Calculations on orthorhombic TiRh2Pt5 in Pbam with DFT (r2SCAN) yield a mean atoms-in-molecules (AIM) basin volume for Ti of 8.6 Å³, a mean atoms-in-molecules (AIM) basin volume for Rh of 14.2 Å³ and a mean atoms-in-molecules (AIM) basin volume for Pt of 16.3 Å³.

Calculations on Hf3FePt12 in P4/mmm with DFT (r2SCAN) yield a mean atoms-in-molecules (AIM) basin volume for Hf of 11.3 Å³, a mean atoms-in-molecules (AIM) basin volume for Fe of 9.9 Å³ and a mean atoms-in-molecules (AIM) basin volume for Pt of 17.3 Å³.

Calculations on La2GeSi in Amm2 with DFT (r2SCAN) yield a mean atoms-in-molecules (AIM) basin volume for La of 25.2 Å³, a mean atoms-in-molecules (AIM) basin volume for Ge of 27.8 Å³ and a mean atoms-in-molecules (AIM) basin volume for Si of 27.1 Å³.

Calculations on Y5NiRh4 in P4/mmm with DFT (r2SCAN) yield a mean atoms-in-molecules (AIM) basin volume for Y of 14.7 Å³, a mean atoms-in-molecules (AIM) basin volume for Ni of 22.5 Å³ and a mean atoms-in-molecules (AIM) basin volume for Rh of 25.4 Å³.

Calculations on tetragonal Ti10CrSb5 in I422 with DFT (r2SCAN) yield a mean atoms-in-molecules (AIM) basin volume for Ti of 12.9 Å³, a mean atoms-in-molecules (AIM) basin volume for Cr of 18.6 Å³ and a mean atoms-in-molecules (AIM) basin volume for Sb of 28.6 Å³.

Calculations on monoclinic HfAuSi in C2/m with DFT (r2SCAN) yield a mean atoms-in-molecules (AIM) basin volume for Hf of 14.2 Å³, a mean atoms-in-molecules (AIM) basin volume for Au of 21.3 Å³ and a mean atoms-in-molecules (AIM) basin volume for Si of 15.5 Å³.

With DFT (r2SCAN), we obtain for tetragonal La2RhPt3Ga4 in P-4m2 a mean atoms-in-molecules (AIM) basin volume for La of 21.1 Å³, a mean atoms-in-molecules (AIM) basin volume for Rh of 20.1 Å³, a mean atoms-in-molecules (AIM) basin volume for Pt of 24.6 Å³ and a mean atoms-in-molecules (AIM) basin volume for Ga of 14.1 Å³.

With r²SCAN+rVV10, we obtain for monoclinic AgCd5Cl12 in C2/m a mean atoms-in-molecules (AIM) basin volume for Ag of 16.5 Å³, a mean atoms-in-molecules (AIM) basin volume for Cd of 15.8 Å³ and a mean atoms-in-molecules (AIM) basin volume for Cl of 28.7 Å³.